Computed values

CsInS2 (R-3m), on the lattice of CsScS2 by DFT (PBEsol) -> theoretical band-gap energy 2.02 eV
trigonal Zr₄S₅Se₂Te (P3m1) by HSE06+D3(BJ) -> theoretical band-gap energy 0.00 eV
wolframite-type ScTaO4 (P2/c), +2.4% uniaxial strain along [010] by GW (G0W0 from HSE06) -> theoretical band-gap energy 6.41 eV
monoclinic HfSnS₄ (C2/m) by HSE06+D3(BJ) -> theoretical band-gap energy 0.91 eV
orthorhombic GaIn₅As₃Sb₃ (Pmm2), +2.4% [100] uniaxial strain by hybrid DFT (HSE06) -> theoretical band-gap energy 0.23 eV
Cu3VSe4 (P-43m), started as Cmm2 by DFT (PBEsol) -> theoretical band-gap energy 0.81 eV
double perovskite Ba₂YSbO₆ (Fm3̄m), [110]–[001] shear strain: +2.25% by hybrid DFT (HSE06) -> theoretical band-gap energy 5.74 eV
orthorhombic GeSiO₄ (Fdd2), -1.5% [001] uniaxial strain by r²SCAN0 -> theoretical band-gap energy 7.61 eV
monoclinic IrNiCu₂ (C2/m), +2% equibiaxial strain in (100), other strain components zero by HSE12s+SOC -> theoretical band-gap energy 0.00 eV
orthorhombic Fe₃Ni (Immm), at the lattice parameters of Fe₃Pt by PBEsol+DMFT -> theoretical band-gap energy 0.00 eV
triclinic C₁₄H₁₄B₂N₂O₁₂Pt (P1̄), pressurized to 4.5 GPa by HSE06+D3(BJ) -> theoretical band-gap energy 2.61 eV
Nb5CrMn6 (Immm) by DFT (r2SCAN) -> theoretical band-gap energy 0.00 eV
NaBa4Ta3O12 (Im-3m) by hybrid DFT (HSE06) -> theoretical band-gap energy 4.69 eV
monoclinic Ge₅H₁₀N₂Te₂ (C2/c), pressurized to 6 GPa by rVV10 -> theoretical band-gap energy 1.56 eV
rhombohedral CsTaH₆ (R3̄) by hybrid DFT (HSE06) -> theoretical band-gap energy 2.34 eV
HfTa2S2Se4 (P3m1), +4.5% biaxial strain in the (0001) plane, other dimensions held by DFT (LDA) -> theoretical band-gap energy 0.00 eV
1T-NbS₂, pressurized to 2 GPa by rVV10 -> theoretical band-gap energy 0.00 eV [experimental value: NbS2 (2H, P63/mmc) at ambient pressure: band gap 0 eV (a metal, no gap)]
hexagonal Zr₄AgC₂Bi (P6̄m2) by hybrid DFT (HSE06) -> theoretical band-gap energy 0.00 eV
triclinic C₆H₈Al₂O₄ (P1̄), pressurized to 4.5 GPa by DFT (LDA) -> theoretical band-gap energy 2.46 eV
monoclinic RuPd₂NiSi₄ (Pm) by hybrid DFT (HSE06) -> theoretical band-gap energy 0.00 eV
tetragonal GeSb₂S₄ (I4̄m2) by mBJ -> theoretical band-gap energy 0.00 eV
cubic Rb₂NaNF₆ (Fm3̄m) by DFT (PBEsol) -> theoretical band-gap energy 2.88 eV
rhombohedral In₃Al₂P₃As₂ (R3m), -3.6% (0001) biaxial strain by PBEsol0 -> theoretical band-gap energy 1.90 eV
orthorhombic La₂Fe₄AsPN₂ (Amm2), FM ordering by DFT (PBEsol) -> theoretical band-gap energy 0.00 eV